Crystal & System & Theory & Remark & ΔBE_final(Zn 2p3/2) vs. substrate peak [eV] \\
\hline
ZnO(0001) (wurtzite, hydroxylated, 5.6 bridging OH/nm²) & surface Zn atom (bonded to 3 O, and to Cl of the adsorbate; 1.3 Å below the adsorbate-free surface's top heavy atom; one of 2 alike) beside the adsorbed product of the step O-H* + HfCl4 → O-HfCl3* + HCl, coverage 0.92 per nm² & r²SCAN ΔSCF on r²SCAN+rVV10 geometries & its lab check passed, but had no case like this; the slab has an unscreened polarization field; the product may have lower forms & 0.05 \\